Computed values

According to a study of an altermagnet's splitting in HSE06 (with r2SCAN's k-mesh correction), Fe$_{2}$O(PO$_{4}$) (#109) has a mean altermagnetic spin-splitting energy calculated with the HSE06 hybrid functional of 0.297 eV.
According to a study of an altermagnet's splitting in HSE06 (with r2SCAN+U's k-mesh correction), NiFe2O2F4 (P42/mnm) has a mean altermagnetic spin-splitting energy calculated with the HSE06 hybrid functional of 0.112 eV.
According to a study of an altermagnet's splitting in HSE06 (with r2SCAN's k-mesh correction), CdMnS$_{2}$ (#33) (remark: from a coarse k-mesh) has a mean altermagnetic spin-splitting energy calculated with the HSE06 hybrid functional of 0.010 eV.
At the a test of r2SCAN+rVV10's magnetic order (no splitting calculated) level, Gd2CBr (P63/mmc) shows a mean altermagnetic spin-splitting energy calculated with the HSE06 hybrid functional of 0.000 eV.
At the a study of an altermagnet's splitting in HSE06 (with r2SCAN's k-mesh correction) level, CuCl$_{2}$ (#61) (remark: from a coarse k-mesh) shows a mean altermagnetic spin-splitting energy calculated with the HSE06 hybrid functional of 0.010 eV.
According to a study of an altermagnet's splitting in HSE06 (with r2SCAN's k-mesh correction), LiMnP (#93) has a mean altermagnetic spin-splitting energy calculated with the HSE06 hybrid functional of 0.053 eV.
According to a study of an altermagnet's splitting in HSE06 (with r2SCAN+U's k-mesh correction), CoPdF$_{4}$ (#109) (remark: from a coarse k-mesh) has a mean altermagnetic spin-splitting energy calculated with the HSE06 hybrid functional of 0.050 eV.
According to a test of r2SCAN+rVV10's magnetic order (no splitting calculated), RbTcN2 (I-42d) has a mean altermagnetic spin-splitting energy calculated with the HSE06 hybrid functional of 0.000 eV.
According to a test of r2SCAN's magnetic order (no splitting calculated), Mn3SeS2 (Cmc21) has a mean altermagnetic spin-splitting energy calculated with the HSE06 hybrid functional of 0.000 eV.
According to a study of an altermagnet's splitting in HSE06 (with r2SCAN's k-mesh correction), KCuRuF$_{7}$ (#15) (remark: from a coarse k-mesh) has a mean altermagnetic spin-splitting energy calculated with the HSE06 hybrid functional of 0.043 eV.
At the a test of r2SCAN+rVV10's magnetic order (no splitting calculated) level, VP$_{2}$S$_{6}$ (#43) shows a mean altermagnetic spin-splitting energy calculated with the HSE06 hybrid functional of 0.000 eV.
According to a test of r2SCAN+rVV10's magnetic order (no splitting calculated), Co$_{2}$O(SO$_{4}$) (#141) has a mean altermagnetic spin-splitting energy calculated with the HSE06 hybrid functional of 0.000 eV.
At the a test of r2SCAN's magnetic order (no splitting calculated) level, CsMn$_{2}$F$_{6}$ (#227) shows a mean altermagnetic spin-splitting energy calculated with the HSE06 hybrid functional of 0.000 eV.
According to a study of an altermagnet's splitting in HSE06 (with r2SCAN+U's k-mesh correction), Rh2O3(II)-type Fe$_{2}$O$_{3}$ has a mean altermagnetic spin-splitting energy calculated with the HSE06 hybrid functional of 0.046 eV.
According to a study of an altermagnet's splitting in HSE06 (with r2SCAN+U's k-mesh correction), MnCl$_{2}$ (#58) has a mean altermagnetic spin-splitting energy calculated with the HSE06 hybrid functional of 0.106 eV.
At the a test of r2SCAN+rVV10's magnetic order (no splitting calculated) level, Mn$_{4}$SnTe$_{5}$ (#20) shows a mean altermagnetic spin-splitting energy calculated with the HSE06 hybrid functional of 0.000 eV.
According to a test of r2SCAN's magnetic order (no splitting calculated), Cu$_{3}$(AsO$_{4}$)$_{2}$ (#2) has a mean altermagnetic spin-splitting energy calculated with the HSE06 hybrid functional of 0.000 eV.
At the a study of an altermagnet's splitting in HSE06 (with r2SCAN+U's k-mesh correction) level, Mn$_{2}$SiO$_{4}$ (#70) (remark: from a coarse k-mesh) shows a mean altermagnetic spin-splitting energy calculated with the HSE06 hybrid functional of 0.161 eV.
At the a test of r2SCAN's magnetic order (no splitting calculated) level, RbCuCl$_{3}$ (#60) shows a mean altermagnetic spin-splitting energy calculated with the HSE06 hybrid functional of 0.000 eV.
According to a test of r2SCAN+U+rVV10's magnetic order (no splitting calculated), CoCrCl4 (P21212) has a mean altermagnetic spin-splitting energy calculated with the HSE06 hybrid functional of 0.000 eV.
According to a test of r2SCAN's magnetic order (no splitting calculated), trirutile CoSb$_{2}$O$_{6}$ has a mean altermagnetic spin-splitting energy calculated with the HSE06 hybrid functional of 0.000 eV.
According to a study of an altermagnet's splitting in HSE06 (with r2SCAN's k-mesh correction), CsLiMn$_{2}$Sb$_{2}$ (#107) (remark: from a coarse k-mesh) has a mean altermagnetic spin-splitting energy calculated with the HSE06 hybrid functional of 0.083 eV.
At the a study of an altermagnet's splitting in HSE06 (with r2SCAN's k-mesh correction) level, Li$_{2}$MnS$_{2}$ (#43) (remark: from a coarse k-mesh) shows a mean altermagnetic spin-splitting energy calculated with the HSE06 hybrid functional of 0.040 eV.
At the a study of an altermagnet's splitting in HSE06 (with r2SCAN's k-mesh correction) level, Mn3HF5 (Pmn21) shows a mean altermagnetic spin-splitting energy calculated with the HSE06 hybrid functional of 0.026 eV.